Computed values

We ran vdW-DF-cx on PtS2 [#164] and found that its Voigt–Reuss–Hill shear modulus is 48.05 GPa, its aggregate Young's modulus Y (VRH) is 115.5 GPa, its C11 is 229.4 GPa, its C12 is 70.31 GPa, its C13 is 39.14 GPa and its C33 is 40.88 GPa.